Simulation summary

When tetragonal Pt3Ni2Au (P4/mmm) (pressure: 2.5 GPa) is calculated with PBEsol, the lattice constant a is 2.725 Å, the lattice constant c is 11.11 Å, the density is 18.11 g/cm³, the mean distance to the nearest neighbour is 2.600 Å, the shortest distance from Pt to its first shell of neighbours is 2.571 Å and the longest distance from Pt to its first shell of neighbours is 2.865 Å. When tetragonal LaRh2PtB (P4/mmm) is calculated with r2SCAN, the lattice constant a is 4.319 Å, the lattice constant c is 4.254 Å, the density is 11.52 g/cm³, the mean distance to the nearest neighbour is 2.321 Å and the mean distance from Pt to its 2 nearest neighbours is 2.127 Å. When tetragonal AuCuGa2Te4 (I-42m) is calculated with r2SCAN, the lattice constant a is 6.109 Å, the lattice constant c is 12.30 Å, the density is 6.585 g/cm³, the mean distance to the nearest neighbour is 2.604 Å and the mean distance from Te to its 4 nearest neighbours is 2.653 Å. We ran HSE06 on orthorhombic potassium calcium bromide (Cmcm) (biaxial ε_∥ = -0.75%, (001) plane) and found that its lattice constant a is 4.256 Å, its lattice constant b is 14.24 Å, its lattice constant c is 10.84 Å, its density is 3.226 g/cm³, its mean distance to the nearest neighbour is 2.979 Å and its shortest distance from Ca to its first shell of neighbours is 2.891 Å. When YAg2Zn2 (I4/mmm) (-1.2% biaxial strain in the (110) plane) is calculated with r2SCAN, the lattice constant a is 4.096 Å, the lattice constant c is 11.28 Å, the density is 7.642 g/cm³, the mean distance to the nearest neighbour is 2.625 Å, the shortest distance from Ag to its first shell of neighbours is 2.611 Å and the longest distance from Ag to its first shell of neighbours is 2.929 Å. When monoclinic TaMoIr10 (C2/m) is calculated with r2SCAN, the lattice constant a is 7.747 Å, the lattice constant b is 7.767 Å, the lattice constant c is 6.104 Å, the density is 20.97 g/cm³, the mean distance to the nearest neighbour is 2.698 Å and the β of the conventional cell is 108.5 °. When trigonal Cs2LiInCl6 (P-3m1) is calculated with r2SCAN, the lattice constant a is 7.336 Å, the lattice constant c is 6.236 Å, the density is 3.430 g/cm³, the mean distance to the nearest neighbour is 2.761 Å and the mean distance from Cs to its 12 nearest neighbours is 3.747 Å. When AlBNP (Pmm2) (+2.4% uniaxial strain along [001]) is calculated with r2SCAN, the lattice constant a is 2.763 Å, the lattice constant b is 3.322 Å, the lattice constant c is 4.912 Å, the density is 3.049 g/cm³, the mean distance to the nearest neighbour is 1.795 Å and the shortest distance from Al to its first shell of neighbours is 1.917 Å. When CrTiSi3C5 (P3m1) (-0.5% biaxial strain in the (0001) plane) is calculated with r2SCAN, the lattice constant a is 3.123 Å, the lattice constant c is 13.04 Å, the density is 3.681 g/cm³, the mean distance to the nearest neighbour is 1.905 Å, the shortest distance from Ti to its first shell of neighbours is 1.980 Å and the longest distance from Ti to its first shell of neighbours is 2.095 Å. We ran r2SCAN on V5Ru (Cmmm) and found that its lattice constant a is 4.231 Å, its lattice constant b is 8.945 Å, its lattice constant c is 4.167 Å, its density is 7.493 g/cm³, its mean distance to the nearest neighbour is 2.558 Å and its shortest distance from V to its first shell of neighbours is 2.545 Å. We ran r2SCAN on trigonal Hf2TiSiC4 (P3m1) and found that its lattice constant a is 3.404 Å, its lattice constant c is 11.01 Å, its density is 7.231 g/cm³ and its mean distance to the nearest neighbour is 2.022 Å. We ran r2SCAN on YCd2SbO6 (R3) and found that its lattice constant a is 5.599 Å, its lattice constant c is 14.55 Å, its density is 6.703 g/cm³ and its mean distance to the nearest neighbour is 2.062 Å.